Computed values

## Ge(111) surface with each topmost Ge atom bonded to one H atom, etch step (*Ge)GeI3 → *GeI + GeI2(g) (GeI2 leaving), computational cell spanning 1.25 nm² in the surface plane
rev-vdW-DF2//r²SCAN+rVV10 results
remark: not checked against measurements
reaction energy (to the adsorbed products, before desorption): 0.16 eV

## hydrogen-passivated silicon (001) 2×1 surface with one buried As atom just under the reaction site, reaction H* + H* → H2(g) (recombinative desorption) at neighbouring atoms of two dimers in one row (Si-H and Si-H), cell cross-section 2.36 nm² parallel to the surface
r²SCAN+rVV10 results
remark: not checked against measurements
reaction energy (to the separated products): 1.32 eV
reaction energy (to the adsorbed products, before desorption): 1.28 eV
desorption energy of the gaseous product: 0.04 eV